First-principles data

Compound  Symmetry  Method  Remark  ΔE$_{mix}$ vs. Fm$\bar{3}$m Sr$_2$AlNbO$_6$ and Fm$\bar{3}$m Ca$_2$AlNbO$_6$ [meV atom⁻¹]
NbAlCaSrO$_6$  F$\bar{4}$3m  MACE-MPA-0 (machine-learned potential)  doubtful: the cell and its end members may not have kept one structure  2.643